Simulation summary

We ran LDA on a freestanding sheet of BiSbS3 [R3m] (1 layer) (remark: doubtful) and found that its electron affinity is 5.63 eV.
We ran PBE+D3(BJ) on Hf5S9Se [P3m1] and found that its lattice constant a is 3.617 Å and its lattice constant c is 28.90 Å.